1. PdNiSi₂ (space group P2₁), (001) surface plane, 4.6 Å film: r2SCAN work function Φ 4.79 eV
2. HfSeTe, two-dimensional crystal: BLYP (remark: doubtful) work function Φ 4.43 eV
3. MnB, (001) film, about 8 Å thick, with Cr for the outermost Mn: PBE work function Φ 4.49 eV
4. GeSiCSn (space group R3m), (11-20) surface, 5.7 Å film: r2SCAN work function Φ 4.96 eV
5. NbWSi₄ (space group Cmmm), (010) surface plane, 16.1 Å film: PBE work function Φ 4.28 eV
6. Ta₂MoCo (space group Fm3̄m), (110) surface plane, 4.5 Å film: PBE work function Φ 4.36 eV
7. Ti4InC2Sb (space group P-6m2), (11-20) surface, 4.8 Å film: LDA work function Φ 4.18 eV
8. LaC₂, thin film exposing the (110) face, about 14 Å thick, with Ce for the outermost La: PBE work function Φ 2.59 eV